Computed values

Compound & Symmetry & System & Method & Result \\
\hline
scheelite-type yttrium orthoarsenate & - & - & HSE06 hybrid DFT & formation energy from the elements -2.48 eV atom⁻¹ \\
lanthanum scandium nickel phosphide LaScNiP$_{2}$ & P$\bar{3}$m1 & (01$\bar{1}$3)-oriented surface, NSP calculation & r2SCAN meta-GGA & work function Φ 3.71 eV \\
HfZrC2 & P4/mmm & - & r2SCAN meta-GGA & G 184 GPa; Young's modulus 438 GPa \\
manganese ruthenium arsenide MnRuAs$_{2}$ & Pmc2$_{1}$ & - & r2SCAN meta-GGA & largest atom-resolved magnetic moment 3.32 μ_B; magnetization 0.56 T; absolute DOS spin polarization at E$_{F}$ 5 %; lowest energy among non-FM spin configurations, referenced to FM 31 meV per magnetic atom \\
Li-In-Sn compound Li$_{5}$InSn & R3m & (10$\bar{1}$1)-oriented surface & r2SCAN meta-GGA & γ$_{surf}$ 0.59 J m-2 \\
zirconium selenide Zr$_{2}$Se$_{3}$ & C2/m & (0 0 1)-oriented surface & r2SCAN meta-GGA & γ$_{surf}$ 0.56 J m-2 \\
Pd & Fm-3m & (111) surface & BEEF-vdW, on RPBE's structures & H adsorption energy (BEEF-vdW) -0.50 eV; S adsorption energy (BEEF-vdW) -1.68 eV; ΔE_H* − ΔE_S* from BEEF-vdW 1.18 eV \\
HfZr5N5 & C2/m & (010) surface & the study of adsorption in HSE06 (starting from r²SCAN's structures) & adsorption energy E$_{ads}$ of H at the HSE06 level -0.674 eV \\